sodium calcium scandium telluride NaCa2ScTe4 (P2/m); r²SCAN+rVV10; distance to the next valence band 0.01 eV
C18H14FNO4 (P2_1); r²SCAN+rVV10; distance to the next valence band 0.00 eV
cesium holmium beryllium sulfide CsHoBeS3 (Cmcm); r²SCAN+rVV10; distance to the next valence band 0.00 eV
Zr2ON2 (P1); r2SCAN; distance to the next valence band 0.15 eV